Computed values

We ran r²SCAN on AlGeP [P3m1] and found that its E_f is -0.44 eV/atom.
When Sn2AlNbO6 [Pmm2] is calculated with PBEsol (remark: doubtful: it relaxed to a cell whose proportions differ from the given one's by over 8%; without LO-TO splitting), the maximum zone-center phonon frequency (no LO-TO splitting) is 728 cm⁻¹.
We ran r²SCAN on CsTlInNbTe4 [#23] and found that its maximum phonon frequency at Γ (simulation cell) is 269.3 cm⁻¹ and its mixing enthalpy with respect to I-42m CsTl2NbTe4 and I-42m CsIn2NbTe4 is -3.796 meV/atom.
We ran PBEsol on Ga2Al2N3P [#35] and found that its cell volume per atom is 13.0 A^3/atom.
When ScLaPt2Al2 [P-3m1] (at 4 GPa) is calculated with r²SCAN, the lowest zone-center optical phonon frequency (negative if imaginary) is 75.10 cm⁻¹.
We ran WC on B2 RuZr [#221] and found that its density of states within about 0.2 eV of the Fermi energy is 0.317 states/eV per atom and its average Fermi velocity is 6.732 10⁵ m/s.
We ran HSE06+BSE on magnesium metasilicate post-perovskite and found that its n at 589 nm including e–h interaction is 1.851. Experimentally, MgSiO3 (phase not stated) has a refractive index of 1.65 (at 589 nm).
We ran LDA+SOC on Sr2PtH4 [#139] (-1% biaxial strain parallel to (001)) and found that its energy difference ΔE with respect to the unstrained lattice is 0.932 meV/atom and its average in-plane stress (tensile positive) is -1.121 GPa.
We ran GW (G0W0 from r2SCAN) on Sn2Nb2O7 [#12] and found that its computed smallest direct gap is 3.338 eV.
We ran r²SCAN on ordered Zr0.5Ti0.5NiGe2 [#99] (under 5 GPa) and found that its unit-cell parameter a is 3.705 Å, its cell length c is 8.618 Å, its ρ is 7.678 g/cm³, its average nearest-neighbor distance is 2.514 Å, its shortest Ti–neighbor distance in the first coordination shell is 2.701 Å and its maximum first-shell Ti–neighbour separation r_max is 2.806 Å.
We ran LDA on Li2SOH2 [#31] and found that its m_h* (harmonic average over directions) is 0.830 mₑ.
When Sr2As2O2Te3 [#12] is calculated with PBEsol, the electron effective mass is 0.31 mₑ.
We ran SevenNet-l3i5 (machine-learned potential) on CrCu3 [#221] (remark: not the ground state) and found that its cell volume per atom is 12.5 A^3/atom.
When Hf2C [#164] is calculated with r2SCAN+SOC, the density of states within about 0.2 eV of the Fermi energy is 0.630 states/eV per atom and the average Fermi velocity is 3.504 10⁵ m/s.
When Pt2CuIn [#225] is calculated with r²SCAN, the ρ is 15.21 g/cm³, the average nearest-neighbor distance is 2.721 Å, the unit-cell parameter a is 6.284 Å and the average distance from the In site to its 8 nearest neighbors is 2.721 Å.
We ran PBEsol on In4BAs5 [R3m] and found that its elastic stiffness coefficient c33 is 129.8 GPa, its elastic stiffness coefficient c44 is 25.19 GPa, its Poisson's ratio ν_H in the Hill approximation is 0.330, its estimated Vickers hardness (empirical correlation) is 3.540 GPa, its polycrystalline longitudinal elastic wave velocity v_l is 4.078 km/s and its v_t (polycrystal) is 2.056 km/s.
When Cs3Ag3Sb2 [#166] is calculated with r²SCAN, the cell volume per atom is 37.8 A^3/atom.
When B2 VRu [#221] (-3% biaxial strain parallel to (111)) is calculated with SCAN+rVV10, the density of states within about 0.2 eV of the Fermi energy is 1.385 states/eV per atom, the average Fermi velocity is 3.447 10⁵ m/s, the energy difference ΔE with respect to the unstrained lattice is 30.56 meV/atom and the average in-plane stress (tensile positive) is -14.39 GPa.
When Na2CoO2 [R-3m] is calculated with vdW-DF-cx, the net magnetization is 0.68 μB per atom.
We ran r2SCAN+SOC on Hf3PtCu2 [#123] and found that its E_f is -0.42 eV/atom.
When Hf2SnTiO8 [#35] is calculated with r²SCAN, the lowest zone-center optical phonon frequency (negative if imaginary) is 91.77 cm⁻¹, the one-third of the trace of the high-frequency dielectric tensor is 4.813 and the isotropically averaged refractive index n(λ → ∞) is 2.194.
When NbTiC2 [#123] is calculated with LDA, the cell volume per atom is 10.3 A^3/atom.
We ran RPA@r2SCAN on potassium nitrite (KNO2) [#8] and found that its E_f is -0.97 eV/atom. Experimentally, KNO2 (Cm) has a formation enthalpy of -370.2 kJ/mol, or -0.9592 eV/atom (monoclinic, 298 K).
We ran PET-MAD-S 1.6 (machine-learned potential) on HgP2 [#98] and found that its lowest zone-center optical phonon frequency (negative if imaginary) is 34.96 cm⁻¹.